First-principles data

Formula	Space group	System	Functional	Remark	Result
CS2	No. 136	under an applied pressure of 1 GPa	MGGAC	doubtful	mh* (harmonic average over directions) 0.917 m0
hemusite (MoSnCu6S8)	-	-	DFT (r2SCAN)	-	mh* (harmonic average over directions) 0.521 m0
C8H18N2Te4	C2/m	-0.75% biaxial strain in the (100) plane	rVV10	-	mh* (harmonic average over directions) 1.098 m0; strain energy per atom 0.027 meV atom⁻¹; mean in-plane stress (negative in compression) -0.068 GPa
MgZn4STe4	I-4m2	-	DFT (r2SCAN)	-	mh* (harmonic average over directions) 0.300 m0
MgCd2Zn3Te6	Cm	-2.25% biaxial strain in the (010) plane	DFT-PBEsol	-	mh* (harmonic average over directions) 0.222 m0; strain energy per atom 7.778 meV atom⁻¹; mean in-plane stress (negative in compression) -1.718 GPa
MgGaSiN3	Cc	+1% biaxial strain in the (001) plane	DFT (r2SCAN)	-	mh* (harmonic average over directions) 1.303 m0; strain energy per atom 2.600 meV atom⁻¹; mean in-plane stress (negative in compression) 4.030 GPa
C2H3N	P21/c	at 3 GPa	rVV10	-	mh* (harmonic average over directions) 3.022 m0
AgAlGeO4	I-4	+2.4% biaxial strain in the (001) plane	SCAN	doubtful	mh* (harmonic average over directions) 4.118 m0
SnCaK2O4	No. 10	-	DFT (r2SCAN)	doubtful	mh* (harmonic average over directions) 1.374 m0
TiGeO4	No. 8	-	DFT-PBEsol	doubtful	mh* (harmonic average over directions) 4.719 m0
Rb2Na3Br5	C2/m	+0.5% uniaxial strain along [001]	DFT (r2SCAN)	-	mh* (harmonic average over directions) 1.398 m0; strain energy per atom 0.046 meV atom⁻¹; applied uniaxial stress (σ > 0 for tension) 0.118 GPa
PtSrCl6	No. 166	-	DFT (LDA)	doubtful	mh* (harmonic average over directions) 2.853 m0